Calculated properties

| compound | symmetry | theory | result |
|---|---|---|---|
| Cu1 Ni2 O3 | C2/m | r²SCAN | volume 9 Å^3/atom |
| AgMnCl3 | R3c | r²SCAN | largest site-resolved magnetic moment 4.41 μB; saturation magnetisation μ_0M_s 0.00 T; energy of the lowest non-ferromagnetic order relative to the ferromagnetic state -48 meV per magnetic atom |
| CsCoO2 | I4122 | r2SCAN+U | density 4.96 g/cm³ |
| rhodium oxyhydroxide (RhO(OH)) | P2_12_12_1 | r2SCAN+rVV10 | density 6.95 g/cm³; cohesive energy 4.53 eV/atom |